Simulation summary

With DFT (r2SCAN), we obtain for Si impurity in the Σ27 (115)/[1-10] symmetrical tilt grain boundary of fcc Cu (solute concentration at the boundary of 1 atom/1.00 nm²) (remark: this method missed its lab check) a solute segregation energy to the lowest-energy site from a substitutional site in bulk Cu (negative if bound) of -0.13 eV.